RhCoAl$_4$ [P4/mmm, #123] / GGA-PBE / density of states within about 0.2 eV of the Fermi energy 0.435 states/eV per atom
RuVO4 [Cmmm] / GGA-PBE / density of states within about 0.2 eV of the Fermi energy 0.630 states/eV per atom
Pd2CuSb [P-6m2] / GGA-PBEsol / density of states within about 0.2 eV of the Fermi energy 0.472 states/eV per atom / average electron speed at the Fermi level 6.549 10⁵ m/s
Ti$_3$BC$_2$ [I4/mmm, #139], at 16 GPa / GGA-PBEsol / density of states within about 0.2 eV of the Fermi energy 0.266 states/eV per atom
InAlNSb [Pm, #6], -0.8% biaxial strain in the (001) plane / PBE+D3(BJ) / density of states within about 0.2 eV of the Fermi energy 0.309 states/eV per atom / strain energy 1.014 meV/atom / average in-plane stress (tensile positive) -0.506 GPa
TaNb$_3$N$_4$ [R$\bar{3}$m, #166] / GGA-PBE / density of states within about 0.2 eV of the Fermi energy 0.458 states/eV per atom
gamma-TiAl [P4/mmm] / GGA-PBE / density of states within about 0.2 eV of the Fermi energy 0.916 states/eV per atom / average electron speed at the Fermi level 3.642 10⁵ m/s / Voigt–Reuss–Hill shear modulus 70.49 GPa / E$_{Hill}$ 175.6 GPa / Poisson's ratio (Voigt–Reuss–Hill average) 0.245 / speed of sound (longitudinal, polycrystalline) 7.386 km s⁻¹; vs measured: TiAl (γ, P4/mmm): shear modulus = 75.7 GPa (298 K), Young's modulus = 170 GPa (approximate value), Poisson's ratio = 0.238
WVN2 [Imm2] / revPBE / density of states within about 0.2 eV of the Fermi energy 0.498 states/eV per atom / average electron speed at the Fermi level 4.030 10⁵ m/s